DFT results

cubic Ca₂AlTaO₆ [Fm-3m] by mTASK (remark: doubtful) => mh* (harmonic average over directions) 1.144 m0
orthorhombic NaBiSn₂O₆ [Imm2] by SCAN+rVV10 => electron effective mass 0.75 m0
MgAl2SnAs4 [I-42m] by PBE0 => G_Hill 33.53 GPa, modulus of elasticity (Hill average) 85.79 GPa, elastic stiffness coefficient c11 94.26 GPa, elastic stiffness coefficient c12 49.81 GPa, elastic stiffness coefficient c13 49.83 GPa, elastic stiffness coefficient c33 95.87 GPa
monoclinic Ca₄Sn₂Te₇Se [Pm] by r²SCAN => atomic volume 32.2 A^3/atom
RbAcSeTe [R3m] by r²SCAN (remark: without LO-TO splitting) => highest-frequency Γ mode without LO–TO splitting 132 cm⁻¹
NbNi2Al [P4/mmm] by GGA-PBEsol => intrinsic resistivity at 300 K 11.3 μΩ cm
hexagonal plutonium trichloride [P6₃/m], +4.5% (0001) biaxial strain by GGA-PBEsol => unit-cell parameter a 7.616 Å, unit-cell parameter c 4.000 Å, crystallographic density Dx 5.792 g/cc, mean nearest-neighbour (NN) spacing 2.807 Å, shortest Pu nearest-neighbour distance 2.807 Å, longest Pu bond length in the first coordination shell 3.011 Å [measured: unstrained PuCl3 (Y(OH)3 type, P63/m): a = 7.395, c = 4.246 Å; unstrained PuCl3 (hexagonal, P63/m): density 5.71 g/cm³ (298 K)]
monoclinic Co₂NiSn₃ [C2/m], at the lattice parameters of Co₂NiAl₃ by HISS+SOC => calculated band gap 0.00 eV
trigonal Cd₂HgZnS₄ [P3m1] by LDA => ΔEf -0.60 eV atom⁻¹
tetragonal Zr₂Si₂TeSe [P4mm], -2% (110) biaxial strain by HSE (remark: without LO-TO splitting) => highest-frequency Γ mode without LO–TO splitting 355 cm⁻¹
monoclinic Mg₃ZnSi₂O₈ [Cm], uniaxial strain ε = +3% along [001] by HSE => calculated band gap 5.44 eV
tetragonal GdIr₂Ga₂ [I4/mmm] by GGA-PBEsol => crystallographic density Dx 12.89 g/cc, mean nearest-neighbour (NN) spacing 2.602 Å, unit-cell parameter a 4.196 Å, unit-cell parameter c 9.970 Å, ⟨d⟩ from the Gd site to its 16 NNs 3.235 Å